r2SCAN on HSE06 geometries gives a strontium substitutional on hafnium neighboring an oxygen vacancy in m-HfO2 (charge +1, spin 1/2, on the O site with 3 Hf at a mean 2.08 Å, about C1 symmetry, nucleus: Sr with 7 O at 2.29 to 3.08 Å, part of the defect, 2.34 Å from the atom with the most spin) (remark: this charge is never the stable one; the isotropic part lacks core polarization) an isotropic ⁸⁷Sr hyperfine coupling a of -11.0 MHz and an axial ⁸⁷Sr hyperfine coupling b (A∥ = a + 2b) of -4.38 MHz.
HSE06 gives a fluorine substitutional on oxygen neighboring a magnesium substitutional on titanium in tetragonal O3SrTi (space group I4/mcm, No. 140) (charge 0, spin 1/2, on the O site with 4 Sr and 2 Ti at a mean 2.49 Å, about C1 symmetry, nucleus: Sr with 11 O at 2.61 to 2.92 Å and 1 F at 2.97 Å, 2.72 Å from the atom with the most spin) (remark: this charge is never the stable one; some of the distortion may be the host's own; the isotropic part lacks core polarization) an isotropic ⁸⁷Sr hyperfine coupling a of 3.48 MHz and an axial ⁸⁷Sr hyperfine coupling b (A∥ = a + 2b) of -0.43 MHz.